Computed values

Q: What does DFT (r2SCAN) give for HgSnGePAs in Pm?
A: The DOS near E<sub>F</sub> (about ±0.2 eV) is 0.035 states/eV per atom, the G<sub>H</sub> is 23.19 GPa, the VRH Young's modulus is 59.05 GPa, the ν<sub>VRH</sub> is 0.273, the longitudinal wave velocity of the polycrystalline aggregate is 3.365 km s⁻¹ and the polycrystalline transverse sound velocity is 1.880 km s⁻¹.

Q: What does DFT (r2SCAN) give for Y<sub>6</sub>AsBi<sub>3</sub>Sb<sub>2</sub> in C2 (uniaxial [100] strain of +3%)?
A: The computed bandgap is 0.00 eV.

Q: What does DFT (r2SCAN) give for In4GaP5 in I-4?
A: The bulk elastic modulus is 72 GPa.

Q: What does DFT (r2SCAN) give for BaLuTe<sub>2</sub>H in P4/mmm (same cell size and shape as BaLuTe<sub>2</sub>F)?
A: The G<sub>H</sub> is 25.39 GPa, the VRH Young's modulus is 62.81 GPa, the elastic constant C<sub>11</sub> is 102.0 GPa, the elastic constant C<sub>12</sub> is 24.68 GPa and the elastic constant C<sub>13</sub> is 9.49 GPa.

Q: What does DFT (r2SCAN) give for sulvanite-type Cu<sub>3</sub>VSe<sub>4</sub> (starting from the P-43m structure)?
A: The enthalpy of formation is -0.58 eV/atom.

Q: What does SG4 give for CuO in P4<sub>2</sub>/mmc (under +3% shear between [001] and [100])?
A: The DOS near E<sub>F</sub> (about ±0.2 eV) is 0.550 states/eV per atom, the average v<sub>F</sub> is 3.032 10⁵ m/s, the elastic strain energy is 0.225 meV per atom and the shearing stress is 0.213 GPa.

Q: What does DFT (r2SCAN) give for Ba<sub>2</sub>SO in Cc?
A: The average volume per atom is 28.7 Å³ per atom.

Task: estimate the r2SCAN+SOC result for YSn3N4 in P63/mmc.
Answer: DOS near E<sub>F</sub> (about ±0.4 eV) 0.081 states/eV per atom

Q: What does PET-OMat-S+D3(BJ) (machine-learned potential) give for Bi<sub>4</sub>Te<sub>4</sub>SeS in P2/m (uniaxial [010] strain of -2.25%)?
A: The average volume per atom is 30.9 Å³ per atom.

Q: What does hybrid DFT (HSE06) give for Li<sub>2</sub>O<sub>8</sub>IBr in I-4m2?
A: The computed direct gap E<sub>g</sub>,dir is 4.586 eV.

Q: What does vdW-DF2 give for MoTi<sub>3</sub>NiSi<sub>7</sub> in Pmm2?
A: The DOS near E<sub>F</sub> (about ±0.4 eV) is 0.585 states/eV per atom.

Task: estimate the DFT (r2SCAN) result for Pt3CuAl4 in Pmmm.
Answer: average volume per atom 14.0 Å³ per atom

Q: What does B3LYP give for PbCd<sub>3</sub>SeTe<sub>3</sub> in Pmm2 (-0.5% biaxial strain parallel to (001))?
A: The computed bandgap is 2.07 eV.

Task: estimate the optB86b-vdW result for Zr6WSb2 in P-62m.
Answer: average volume per atom 21.8 Å³ per atom

Task: estimate the SCAN result for BaTlO3 in Pm-3m.
Answer: average volume per atom 15.7 Å³ per atom

Q: What does optPBE-vdW give for HfPdAg in I4mm?
A: The average volume per atom is 18.0 Å³ per atom.